First-principles data

freestanding ZrO2 membrane with (100) faces and 8 cation layers, derived from the centrosymmetric Pbcn polymorph, indices based on a 5.0 × 5.6 × 5.2 Å unit cell, bare surfaces by r2SCAN+rVV10 (remark: not checked against measurements; the Pbcn crystal isn't quite a minimum; it may have no barrier to the lower form; only metastable; the k-mesh can miss a band edge) → mean electron affinity χ of the two faces, referenced to the bulk conduction band minimum 2.96 eV
isolated slab with 5 metal-atom layers built from bulk ferroelectric Pca21 HfO2 in the (111) orientation, polar axis along c, 3 HCl adsorbed on each surface per 45 Å² cell by one-shot HSE06 on r2SCAN+rVV10 orbitals and geometries (remark: not checked against measurements; sensitive to the arrangement of H; the k-mesh can miss a band edge) → depth of the bulk conduction band minimum below the vacuum level of the positive polar face 2.04 eV, E_vac − E_CBM(bulk) at the negative polar face 3.73 eV